First-principles data

With HSE06 hybrid DFT, we obtain for a vacancy of Si next to interstitial H in alpha-quartz SiO2 (space group P3221) (charge 0, spin 1/2, about C1 symmetry, nucleus: O with 1 O at 1.33 Å, part of the defect and with the most spin) a ¹⁷O principal hyperfine coupling constant (smallest in magnitude) of 77.0 MHz, a principal component of A(¹⁷O) with the second-largest magnitude of 78.1 MHz, a largest-magnitude principal value of the ¹⁷O hyperfine tensor of -289 MHz and a core-polarization contribution to the ¹⁷O isotropic hyperfine coupling constant of 102 MHz.